{"formula": "La₆Ge₂Te₃Se (100)", "sg": "C2/m", "case": "La termination above TeSe", "xc": "r2SCAN+rVV10", "electron work function [eV]": 2.51}
{"formula": "antiperovskite Sr₃SnO", "case": "oxygen-on-tin antisite defect (O_Sn), in the growth regime where the defect forms most readily", "xc": "r2SCAN+rVV10 with HSE06 band edges", "remark": "further charges may be stable", "formation energy in the +2 charge state with the Fermi level at the valence band maximum [eV]": 3.26, "formation energy in the +1 charge state with the Fermi level at the valence band maximum [eV]": 2.95}
{"formula": "C₄H₃N₃O₄Zn", "sg": "Pca2₁", "xc": "DFT-HSE06", "calculated monolayer energy gap [eV]": 3.51}
{"formula": "Sr₂Rh₄PtB₄ (111)", "sg": "Fmmm", "case": "half a plane of Rh termination above Sr", "xc": "DFT-r2SCAN", "electron work function [eV]": 3.04}
{"formula": "MgMnGe", "sg": "P4/nmm", "case": "(100) surface, ending in MgMnGe over MgMnGe", "xc": "DFT-r2SCAN", "electron work function [eV]": 3.99}
{"formula": "Cu₂Al₂Te₃Se", "sg": "C2", "case": "tellurium vacancy (V_Te), Wyckoff position 2a (0, 0.74, 0)", "xc": "DD-RSH-CAM", "remark": "further charges may be stable", "trap level E_t − E_v (+2/0) [eV]": 0.35, "trap depth E_c − E_t (+2/0) [eV]": 2.13, "trap level E_t − E_v (0/-2) [eV]": 1.66, "trap depth E_c − E_t (0/-2) [eV]": 0.82}
{"formula": "CsMnI3", "sg": "P63/mmc", "case": "(10-10) surface, ending in CsI over 2 I", "xc": "r2SCAN+U+rVV10", "outward displacement of the outermost I atoms relative to the slab centre [Å]": 0.02, "outward displacement of the outermost Cs atoms relative to the slab centre [Å]": -0.39}
{"formula": "zirconium dioxide", "sg": "Pca2₁", "case": "chlorine at the oxygen position (Cl_O), Wyckoff position 4a (0.13, 0.43, 0.36)", "xc": "r2SCAN with HSE06 band edges", "remark": "further charges may be stable", "full width at half maximum of the emission band at 300 K for hole capture at charge 0 [eV]": 0.55}
{"formula": "UPdSb (101̄0)", "sg": "P6₃/mmc", "case": "PdSb termination above 2 U", "xc": "DFT-r2SCAN", "outward displacement of the outermost Pd atoms relative to the slab centre [Å]": -0.17, "outward displacement of the outermost Sb atoms relative to the slab centre [Å]": 0.07}
{"formula": "La₄Bi₂S₉", "sg": "Pnma", "case": "bismuth vacancy (V_Bi), Wyckoff site 4c, atomic coordinates 0.43, 0.25, 0.44", "xc": "r2SCAN+rVV10 with HSE06 band edges", "remark": "further charges may be stable", "trap level E_t − E_v (+1/-1) [eV]": 0.70, "trap depth E_c − E_t (+1/-1) [eV]": 1.01, "trap level E_t − E_v (-1/-3) [eV]": 0.95, "trap depth E_c − E_t (-1/-3) [eV]": 0.75}
{"formula": "SrLa₃O₄Se₃ (100)", "sg": "Amm2", "case": "half a plane of SrOSe termination above La", "xc": "DFT-r2SCAN", "γ_surf [J/m²]": 0.62}
{"formula": "ScAlTeO₆", "sg": "P3̄1c", "case": "tellurium vacancy (V_Te), in the growth regime where the defect forms most readily", "xc": "r2SCAN with HSE06 band edges", "remark": "further charges may be stable", "formation energy in the +4 charge state with the Fermi level at the valence band maximum [eV]": 4.69, "formation energy in the +3 charge state with the Fermi level at the valence band maximum [eV]": 5.09, "formation energy in the +2 charge state with the Fermi level at the valence band maximum [eV]": 6.39, "formation energy in the +1 charge state with the Fermi level at the valence band maximum [eV]": 7.98, "formation energy in the 0 charge state with the Fermi level at the valence band maximum [eV]": 9.91, "formation energy in the -1 charge state with the Fermi level at the valence band maximum [eV]": 12.53}
{"formula": "NaCdSb (100)", "sg": "Pnma", "case": "Na termination above Cd, from the bulk band edges", "xc": "DFT-HSE06", "electron affinity (EA) [eV]": 2.58}
{"formula": "CuNiCr2O8", "sg": "C2/m", "case": "(112) surface, ending in O over 2 O", "xc": "r2SCAN+U", "Ni magnetic moment (topmost sites, within atomic spheres) [μ_B]": 1.64, "Cu magnetic moment (topmost sites, within atomic spheres) [μ_B]": 0.61}
{"formula": "LaV0.125Y0.875O3", "sg": "Pnma", "case": "random alloy", "xc": "r2SCAN+U", "enthalpy of mixing [meV/atom]": 16.3, "regular-solution coefficient of the mixing energy [eV per shared site]": 0.745, "density [g cm⁻³]": 6.04, "relative volume of mixing ΔV_mix/V_Vegard [%]": 0.3}
{"formula": "Mg2(BO3)F", "sg": "Pnma", "case": "(110) surface, ending in half a plane of O2F2 over Mg, from the bulk band edges", "xc": "DFT-r2SCAN", "VBM depth below vacuum [eV]": 6.17}
{"formula": "double perovskite Ba2ScTaO6", "sg": "Fm-3m", "case": "N on O's site", "xc": "DD-RSH-CAM", "trap level E_t − E_v (+1/0) [eV]": 2.33, "trap depth E_c − E_t (+1/0) [eV]": 3.51, "trap level E_t − E_v (0/-1) [eV]": 2.65, "trap depth E_c − E_t (0/-1) [eV]": 3.19}
{"formula": "stannite Cu₂CdGeTe₄", "case": "neutral tellurium vacancy (V_Te), tellurium-rich environment", "xc": "r2SCAN+rVV10", "unrelaxed defect formation energy [eV]": 2.99, "net moment change [μ_B]": 0.0}
{"formula": "CdInSbTe", "sg": "R3m", "case": "(11-20) surface, ending in CdInSbTe over CdInSbTe", "xc": "r2SCAN+rVV10", "directionally averaged tensile surface stress [N/m]": 0.4}
{"formula": "SrRhGe₃ (001)", "sg": "I4mm", "case": "Sr termination above Ge and, on the other side, Rh termination above 2 Ge", "xc": "DFT-r2SCAN", "mean surface excess energy per unit area [J/m²]": 1.19, "average isotropic surface stress (positive = tensile) [N/m]": 0.9}
{"formula": "Ti₃CN₂", "sg": "Immm", "xc": "DFT-r2SCAN", "heat of formation [eV atom⁻¹]": -1.66}
{"formula": "Sr₃Ga₂P₄", "sg": "C2/c", "case": "gallium self-interstitial (Gaᵢ)", "xc": "r2SCAN with HSE06 band edges", "remark": "further charges may be stable", "PL band width W(300 K) for electron capture by the +3 state [eV]": 0.30}
{"formula": "Na2TmWO4(PO4)", "sg": "Ibca", "case": "(011) surface, ending in Na over Tm", "xc": "DFT-r2SCAN", "remark": "4f levels left out", "occupied surface-state energy referenced to the valence band top [eV]": 0.32, "directionally averaged tensile surface stress [N/m]": 0.3}
{"formula": "MgHgTe₂", "sg": "R3m", "case": "neutral mercury vacancy (V_Hg), mercury-rich environment", "xc": "r2SCAN+rVV10", "unrelaxed defect formation energy [eV]": 2.31, "net moment change [μ_B]": 0.0}
{"formula": "In₂(CN₂)₃", "sg": "R3̄c", "case": "magnesium at the indium position (Mg_In)", "xc": "r2SCAN with HSE06 band edges", "remark": "further charges may be stable", "trap level E_t − E_v (0/-1) [eV]": 0.86, "trap depth E_c − E_t (0/-1) [eV]": 2.51}
{"formula": "tetragonal trirutile CrTa₂O₆ (001)", "case": "half a plane of CrO₂ termination above TaO₂, from the bulk band edges", "xc": "DFT-HSE06", "electron affinity (EA) [eV]": 3.95}
{"formula": "ScGeSbO₆", "sg": "P4₂nm", "case": "aluminum at the germanium position (Al_Ge)", "xc": "r2SCAN with HSE06 band edges", "remark": "further charges may be stable", "number of singly occupied orbitals in the 0 charge state": 1, "number of singly occupied orbitals in the -1 charge state": 0.00}
{"formula": "Ba₂ZnAsN (100)", "sg": "P2₁/m", "case": "BaN termination above Ba, from the bulk band edges", "xc": "r2SCAN+rVV10", "electron affinity (EA) [eV]": 1.19}
{"formula": "EuSi₆ (110)", "sg": "Cmcm", "case": "2 Si termination above 2 Si and Eu", "xc": "DFT-r2SCAN", "γ_surf [J/m²]": 0.78}
{"formula": "Sr₅InGe₂ (001)", "sg": "I4/mcm", "case": "half a plane of In termination above 2 Sr", "xc": "DFT-r2SCAN", "electron work function [eV]": 3.23}
{"formula": "Al₂SiTe", "sg": "I4̄2d", "case": "silicon vacancy (V_Si), in the growth regime where the defect forms most readily", "xc": "r2SCAN+rVV10 with HSE06 band edges", "remark": "further charges may be stable", "formation energy in the +2 charge state with the Fermi level at the valence band maximum [eV]": 1.96, "formation energy in the +1 charge state with the Fermi level at the valence band maximum [eV]": 2.30, "formation energy in the 0 charge state with the Fermi level at the valence band maximum [eV]": 2.51, "formation energy in the -1 charge state with the Fermi level at the valence band maximum [eV]": 3.64, "formation energy in the -2 charge state with the Fermi level at the valence band maximum [eV]": 4.88, "formation energy in the -3 charge state with the Fermi level at the valence band maximum [eV]": 6.72}
{"formula": "hafnium disulfide (0001)", "sg": "P6₃/mmc", "case": "S termination above Hf, from the bulk band edges", "xc": "DFT-HSE06", "VBM depth below vacuum [eV]": 6.97}